{"formula": "Na2Mg(SeO4)2·2H2O", "sg": "P-1", "xc": "r²SCAN", "electron effective mass [m_e]": 0.56}
{"formula": "Ba₃CrZr₂O₉", "sg": "C2/m, monoclinic", "xc": "r²SCAN+U", "electron effective mass [m_e]": 1.30}
{"formula": "Cs2VAs2", "sg": "Ibam", "xc": "r²SCAN+rVV10", "electron effective mass [m_e]": 0.21}
{"formula": "RbS₃", "sg": "P1̄, triclinic", "xc": "r²SCAN+rVV10", "electron effective mass [m_e]": 1.20}
{"formula": "LiCm₂RuO₆", "sg": "P2₁/c, monoclinic", "xc": "r²SCAN", "electron effective mass [m_e]": 1.90}
{"formula": "CsAlP₂Se₇", "sg": "C2, monoclinic", "xc": "r²SCAN+rVV10", "electron effective mass [m_e]": 0.63}
{"formula": "Fe₂PtCl₈", "sg": "C2/m, monoclinic", "xc": "r²SCAN+U+rVV10", "electron effective mass [m_e]": 27.00}
{"formula": "K2CaPaSe4", "sg": "P2/m", "xc": "r²SCAN+rVV10", "electron effective mass [m_e]": 5.80}
{"formula": "Ba₅Bi₃F", "sg": "I4/mcm, tetragonal", "xc": "r²SCAN+rVV10", "electron effective mass [m_e]": 0.42}
{"formula": "Tl2TaCl6", "sg": "C2/m", "xc": "r²SCAN+rVV10", "electron effective mass [m_e]": 2.70}
{"formula": "Zn₂SiO₄ (zinc orthosilicate)", "sg": "Pbca, orthorhombic", "xc": "r²SCAN", "electron effective mass [m_e]": 0.37}
{"formula": "Na₂OsO₄", "sg": "P6̄2m, hexagonal", "xc": "r²SCAN", "electron effective mass [m_e]": 14.00}